DFT results

At the r2SCAN+rVV10 level, the CuMg₃AlTe₅(0001) surface [P3m1, trigonal] shows a surface energy σ of 0.04 J m⁻².
According to DFT (r2SCAN), the (100) surface of MgHf3N4 [Pm-3m] has a surface energy σ of 1.61 J m⁻².
At the DFT (r2SCAN) level, the (211) surface of ZrPb2 [I4/mcm] shows a surface energy σ of 0.85 J m⁻².
At the DFT (r2SCAN) level, the TaNb₂C₂(011̄5) surface [R3̄m, rhombohedral] shows a surface energy σ of 2.12 J m⁻².